Crystal	System	Functional	Strain perpendicular to the (0001) plane [%]
hexagonal CdSe	-1% biaxial strain in the (0001) plane	DFT (PBEsol)	0.922